r²SCAN predicts that Sc4Al2O in I4/mmm has a formation enthalpy of -1.14 eV atom⁻¹.
r2SCAN+rVV10 gives R-3m Y2C(0001) on Fm-3m Cu(100), fit 2 an interfacial work of separation of 2.91 J m-2, a smallest cross-interface atomic separation of 2.71 Å and a work function of Y2C minus that of Cu of -0.447 eV.
r2SCAN+rVV10 gives Fm-3m Cu(110) on R-3c IrF3(10-14), fit 2 (remark: this method failed a lab check: work of separation) an interfacial work of separation of 2.43 J m-2.
r2SCAN+rVV10 with HSE06 band edges predicts that NdSF(001) on top of RbLaSe2(0001), coincidence cell 2 (remark: 4f levels left out) has a valence-band offset (NdSF minus RbLaSe2) of -2.13 eV and a conduction-band offset (NdSF minus RbLaSe2) of -2.95 eV.
r2SCAN+rVV10 with HSE06 band edges gives P63/mcm Ti5Si3(10-11) on P31c Si3N4(10-10) (remark: this method failed a lab check: a barrier's change between two metals on one substrate) a ΦBn of 3.77 eV and a ΦBp of 2.38 eV.
r2SCAN+rVV10 predicts that the ZnAl2Te4(001)/BaSnO3(100) interface, coincidence cell 2 has an interfacial work of separation of 1.72 J m-2, a smallest cross-interface atomic separation of 1.84 Å and an interface dipole potential of 1.26 eV.
r2SCAN+rVV10 predicts that the MgB2(10-10)/t-ZrO2(101) interface has a smallest cross-interface atomic separation of 1.47 Å and an interface dipole potential of 1.04 eV.
r2SCAN+rVV10 predicts that the Na2PtO2(001)/trigonal Si3N4(10-10) interface has an interfacial work of separation of 2.69 J m-2, a smallest cross-interface atomic separation of 1.69 Å and an interface dipole potential of -3.62 eV.
r2SCAN+rVV10 with HSE06 band edges gives Fm-3m Al(111) on C2/c Bi2Ti4O11(20-1), fit 3 (remark: this method failed a lab check: a barrier's change between two metals on one substrate) a ΦBn of 0.796 eV and a ΦBp of 2.76 eV.
r²SCAN predicts that the amorphous Al2O3–MgSi interface (remark: a learned potential made the glass) has a Φm of the separated electrode of 3.46 eV and an unrelaxed Wad of 1.96 J m-2.
HSE06+SOC gives InP/Hg0.5Zn0.1875Mg0.3125S0.1875Se0.8125 on InP(110) (remark: this method failed a lab check: barrier for electrons) a conduction-band offset (Hg0.5Zn0.1875Mg0.3125S0.1875Se0.8125 minus InP) of -0.489 eV.
r2SCAN+rVV10 with HSE06 band edges predicts that Ima2 Ba2In2O5(100) on Pm-3m BaSnO3(110), fit 2 has a valence-band offset (Ba2In2O5 minus BaSnO3) of 2.06 eV and a conduction-band offset (Ba2In2O5 minus BaSnO3) of 1.66 eV.
r2SCAN+rVV10 predicts that the Cu(100)/MnPd(001) interface has an interfacial work of separation of 3.04 J m-2, a smallest cross-interface atomic separation of 2.41 Å and a work function of Cu minus that of MnPd of -0.0333 eV.
r2SCAN+rVV10 with HSE06 band edges gives BaZrO3(100) on top of cubic GeTe(100) a valence-band offset (BaZrO3 minus GeTe) of -1.79 eV and a conduction-band offset (BaZrO3 minus GeTe) of 2.61 eV.
r2SCAN+rVV10 gives the MoSi2(001)/SrZrN2(10-14) interface a smallest cross-interface atomic separation of 1.72 Å and an interface dipole potential of 2.26 eV.
r2SCAN+rVV10 gives the Ba2SnO4(001)/tetragonal BaTiO3(110) interface, coincidence cell 3 an interfacial work of separation of 0.531 J m-2, a smallest cross-interface atomic separation of 2.68 Å and an interface dipole potential of -1.02 eV.